SG4 gives CsRbH2Cl4 (space group I422) a me* of 0.43 m_0. r²SCAN gives AuNiTaTi(110) (space group P4mm) (9.0 Å thick layer) a ⟨dNN⟩ of 2.563 angstrom, a z_max − z_min of the slab's atomic positions of 6.927 angstrom and a minimum interatomic distance of 2.417 angstrom. rMS-RPBEl gives CaSnTeO6 (space group P312) a computed band-gap energy of 3.36 eV. HSE predicts that Zn3Au2PdZr3(10-10) (space group P-62m) (6.4 Å thick layer) (remark: doubtful: it includes the strain energy of another functional's geometry) has an E_surf of 1.90 J m-2. DD-r²SCANH gives the Sn(P) defect in chalcopyrite magnesium germanium phosphide (1 of 16 replaced) a computed widest band gap in the vicinity of the Fermi level of 1.095 eV, a computed E_LUMO − E_HOMO of 1.095 eV, a M_tot per cell of 1 Bohr magnetons and a max. atomic spin moment ms of 0.241 Bohr magnetons. Experimentally, undoped MgGeP2 (sphalerite, F-43m) has a band gap of 2.0 eV. HSEsol predicts that Cu5Ni6Ta(001) (space group P2/m) (6.1 Å thick layer) (remark: doubtful: it includes the strain energy of another functional's geometry) has an E_surf of 1.79 J m-2. r²SCAN gives the (001) surface of IrBiP (space group P21/c) (11.7 Å film) a vacuum work function of 4.59 eV. OFR2 predicts that the Nb(Sb) defect (site 3 of 3) in δ-Sb2Te (1 of 24 replaced) (remark: doubtful: it includes the strain energy of another functional's geometry) has an energy of substitution of 2.03 eV.